First-principles data

Ga/Cl co-substituted rutile TiO2 (2 Ti-site Ga and 2 O-site Cl per 8 f.u.), T = 0 K, single domain, strain fixed at the zero-stress geometry, most favorable configuration found, SG Cm, ideal rutile cell axes, a ≤ b by r2SCAN+rVV10 with PBEsol's Born charges and ε∞ (remark: this method missed its lab check; the cell is polar, so this may be a frozen ferroelectric's response; undoped rutile TiO2 comes out much too soft) -> lowest principal static permittivity 19.5, middle principal static permittivity 41.9, highest principal static permittivity 43.8
(101) face of alpha-cristobalite SiO2 carrying 4.9 hydroxyls per square nanometre as single silanols, C atom (in C2H4O; bonded to 3 H and C) of reacted MeCHO (turned into C2H5O2 (with OH from the slab, on Si)), θ = 0.61 nm⁻² by r2SCAN ΔSCF on r2SCAN+rVV10 geometries (remark: not checked against measurements; other products may be lower) -> core-level C 1s binding-energy shift (relative to C bonded to 3 H and C in gaseous MeCHO) -0.88 eV, initial-state part of the C 1s shift (relative to C bonded to 3 H and C in gaseous MeCHO) -0.11 eV, final-state (screening) part of the C 1s shift (relative to C bonded to 3 H and C in gaseous MeCHO) -0.77 eV